Computed values

diffusion of the pair of substitutional Mo and a vacancy on Al sites along the Σ3 (112)[1-10] symmetric tilt grain boundary in L12 Al3Sc by DFT (r2SCAN) (remark: not checked against measurements) -> segregation energy relative to the same defect in bulk Al3Sc (negative = favourable) -1.43 eV
step with initial state cyclo[C(CH)CHCHCHCH]* and final state CHCHCHCHCCH* on Ir (100) by harmonic transition-state theory on r2SCAN+rVV10//rev-vdW-DF2 (remark: the same calculation in rev-vdW-DF2 missed its lab check on barriers) -> log10(k_f/s⁻¹) at 200 °C 5.0, log10(k_f/s⁻¹) at 300 °C 6.5, log10(k_f/s⁻¹) at 400 °C 7.5, log10 k_b(300 °C) in s⁻¹, backward reaction 2.2
monoclinic gallium sesquioxide, iron–zinc complex (FeGa–ZnGa), lowest formation energy configuration for each q by hybrid DFT (HSE06) (remark: not checked against measurements) -> Ω_rel at q = 0 1.5 Å^3
alpha-Al2O3 (R-3c), Zn on Al's site next to Zn on Al's site, in its lowest form at each charge by DD-r2SCAN (remark: the supercell may bias an open shell's anisotropy; not checked against measurements) -> slope of the defect formation energy versus biaxial strain in the (001) plane (tensile positive) for charge state 0 -306 meV/%, lowest slope of formation energy vs. tensile strain among defect orientations, uniaxial stress along [100], charge 0 -128 meV/%, strain derivative of the defect formation energy for uniaxial stress along [100] (tensile strain positive), charge state 0, maximum over defect orientations -71 meV/%
hydroxylated monoclinic ZrO2(-111) surface (4.5 bridging OH/nm²), surface O atom (bonded to 2 Zr, and to C of the adsorbate; 0.6 Å below the adsorbate-free surface's top heavy atom) beside intact adsorbed CF3COOH, adsorbed at an areal density of 0.75/nm² by HSE06 ΔSCF on r2SCAN+rVV10 geometries (remark: its lab check passed, but had no case like this; at best metastable, as a reacted form is lower; a bond of the surface opens) -> O 1s core ionization energy (relative to the vacuum level of the surface with no adsorbate, calibrated using one experimental peak) 536.45 eV, oxygen 1s core-electron binding energy shift (ΔCEBE) from the same level in the substrate 1.82 eV
hydroxylated (111) surface of bixbyite-type In2O3, bearing 3.4 bridging OH groups per square nanometre, reaction O-H* + InMe2(dmp) → O-InMe(dmp)* + CH4 (first ligand exchange; dmp = 3-dimethylaminopropyl), surface cell area 1.78 nm² by r2SCAN+rVV10 (remark: this method missed its lab check on barriers; a higher saddle may lie on the way) -> activation energy with respect to the adsorbed reactant 0.75 eV, transition-state energy relative to the separated reactants -0.71 eV, reverse activation energy from the adsorbed products 1.20 eV, energetic span of the reaction path, desorption included (largest rise from any state to a later one) 0.75 eV
AlI3 on Al/Ir-terminated IrAl(110) in the presence of preadsorbed iridium (15.6 × 10¹⁴ atoms/cm²), 1.02 nm² surface supercell by rev-vdW-DF2 (remark: a bond is so stretched that an adsorbate may be little more than its pieces; an adsorbed state may be short-lived; it may split as it lands) -> sum of net atomic Bader charges over the adsorbate 1.11 e, ΔΦ (after minus before adsorption) -0.99 eV, largest harmonic frequency of the adsorbed species 374 cm^-1
otherwise H-terminated GaN(0001), reaction NH3(g) + C2H5* → NH2* + C2H6(g) (exchange with a surface group; the molecule's H atom bonds to the surface group's C atom, and the rest of the molecule stays on the surface) at a surface Ga atom, H coverage of 3/4 monolayer, adjacent Ga-H group, surface supercell of 1.05 nm² by ωB97M-V//r2SCAN+rVV10 (remark: not checked against measurements; the barrier may be largely the molecule's release from another site) -> activation energy with respect to the adsorbed reactant 1.76 eV, transition-state energy relative to the separated reactants -0.19 eV, reverse activation energy from the adsorbed products 0.49 eV
monoclinic HfO2 (P21/c), Lu on Hf's site next to Lu on Hf's site, net spin 0 μB at charge 0 and 1 μB at charge -1, in a metastable form at charge -1 by HISS (remark: one charge is never the lowest (negative U); one vibration describes it poorly; such values missed their lab check) -> effective mode energy in charge state 0, one-dimensional 0/-1 configuration coordinate 62 meV, Huang–Rhys factor in charge state -1, starting from the geometry of charge state 0 110, effective mode energy in charge state -1, one-dimensional 0/-1 configuration coordinate 39 meV
amorphous In-Ga-Zn-O (In:Ga:Zn = 1:3:6), O atom (bonded to 1 In, 1 Ga and 1 Zn; 3.11 Å from the defect) at an O vacancy holding two H (charge 0; as two H on metals; the missing O was bonded to 4 Zn; nearest metals Zn at 1.8 Å, Zn at 2.1 Å, Zn at 2.4 Å, Zn at 2.8 Å and Ga at 3.4 Å) by HSE06 on r2SCAN geometries (remark: such values missed their lab check; a learned potential made the glass) -> oxygen-17 quadrupolar coupling C_Q 3.58 MHz
amorphous CaMgSi2O6, reaction Mg-O + NH3 → Mg-NH2 + H-O of one molecule with one Mg-O bond, mean over 3 typical bonds by r2SCAN+rVV10 (remark: barely checked against measurements; a learned potential made the glass; probably about 0.2 eV too low, to judge by coupled cluster on molecules; the search is unsure in glasses with a metal; many such bonds gave no path; at some sites the attacked bond doesn't fully break; at some sites the product is barely a minimum) -> ΔE‡ (relative to the separated gas molecule and glass) 1.70 eV
surface reaction CH3CH(a) → CH2CH(a) + H(a) on the Si termination of HfSi(210) (unit cell axes b < c < a) by harmonic transition-state theory on optB88-vdW//rev-vdW-DF2 (remark: the same calculation in rev-vdW-DF2 missed its lab check on barriers) -> log10(k_f/s⁻¹) at 200 °C 5.6, log10(k_f/s⁻¹) at 300 °C 6.9, log10(k_f/s⁻¹) at 400 °C 7.8, log10 of the backward rate constant in site⁻¹ s⁻¹ at 300 °C and unit coverages 9.2